DFT (PBEsol) predicts that TiCoPtAl in No. 47 has a DOS within ~0.4 eV of EF of 0.831 states/eV per atom, a spin polarization around the Fermi energy of 19.02 % and a maximum local spin moment of 0.834 μ_B.
DFT (PBEsol) gives a neutral W vacancy in WTiSi2 in Pmm2 (32-atom cell) a DOS within ~0.4 eV of EF of 0.516 states/eV per atom.
DFT (PBE) gives a neutral Sb vacancy (10-fold site) in Au2InSnSb2 in R3m (24-atom cell) a DOS within ~0.4 eV of EF of 0.436 states/eV per atom.
MS2 predicts that a neutral Mn-on-Zn antisite in ZnMn2Se4 in I41/amd (28-atom cell) has a DOS within ~0.4 eV of EF of 0.362 states/eV per atom, a spin polarization around the Fermi energy of 95.08 %, a total spin moment ms of the cell of 36.99 μ_B and a maximum local spin moment of 4.164 μ_B.
DFT (PBE) predicts that a Mg_Cd center in Pd₅CdSe in No. 123 (sublattice concentration 1/4) has a DOS within ~0.4 eV of EF of 0.378 states/eV per atom.
DFT (PBE) gives a Ta_Nb center (site 2 of 2) in NbSiC₂ in No. 186 (doped with 25% tantalum) a DOS within ~0.4 eV of EF of 0.391 states/eV per atom.
r2SCAN meta-GGA predicts that a Ga_Si center (site 4 of 4) in Ni₃IrSi₄ in No. 6 (sublattice concentration 1/16) has a DOS within ~0.4 eV of EF of 0.265 states/eV per atom.
revTPSS gives B substituting for N (site 2 of 2) in Hf4CN3 in I4/mmm (16.7% B) a DOS within ~0.4 eV of EF of 0.226 states/eV per atom.
r2SCAN meta-GGA gives a N_O center (3-fold site) in Au₂ZnSiO₄ in No. 164 (doped with 25% nitrogen) (remark: doubtful) a DOS within ~0.4 eV of EF of 0.376 states/eV per atom.
SCAN gives a Nb_Ti center in ordered Hf₀.₇₅Ti₀.₂₅N in No. 221 (sublattice concentration 1/4) a DOS within ~0.4 eV of EF of 0.352 states/eV per atom.
DFT (PBEsol) gives Ge3Si5C4 in Pm a DOS within ~0.4 eV of EF of 0.177 states/eV per atom.
r2SCAN meta-GGA gives a Zn_Rh center in RhAl₃ in No. 123 (sublattice concentration 1/8) a DOS within ~0.4 eV of EF of 0.372 states/eV per atom.
DFT (PBE) gives a neutral V_Hg center (3-fold site) in Hg₂PBr in No. 160 (calculated in a cell of 28 atoms) a DOS within ~0.4 eV of EF of 0.196 states/eV per atom.
DFT (PBE) predicts that a Ga_Si center (site 1 of 2) in NbTi₃Si₂Ge₂ in No. 6 (sublattice concentration 1/8) has a DOS within ~0.4 eV of EF of 0.613 states/eV per atom.
DFT (PBEsol) predicts that Ca₂MnFeSi₂ in No. 115 has a DOS within ~0.4 eV of EF of 0.702 states/eV per atom, a spin polarization around the Fermi energy of -21.27 % and a maximum local spin moment of 2.067 μ_B.
DFT-LDA gives a Zn_Al center in beta-lithium aluminide (doped with 12.5% zinc) (remark: doubtful) a DOS within ~0.4 eV of EF of 0.167 states/eV per atom.